{"compound": "Ta5GaSi2", "space_group": "I4/mcm, tetragonal", "system": "neutral vacant tantalum site (4-fold site), vs. pure elements, 32 atoms/cell", "method": "HSE06", "remark": "doubtful: it includes the strain energy of another functional's geometry", "defect formation enthalpy ΔH_f [eV]": 4.13}
{"compound": "SrScAgSSe2", "space_group": "Cmcm, orthorhombic", "system": "neutral lithium at an interstitial site, vs. pure elements, 36 atoms/cell", "method": "r2SCAN+D3(BJ)", "defect formation enthalpy ΔH_f [eV]": -0.05}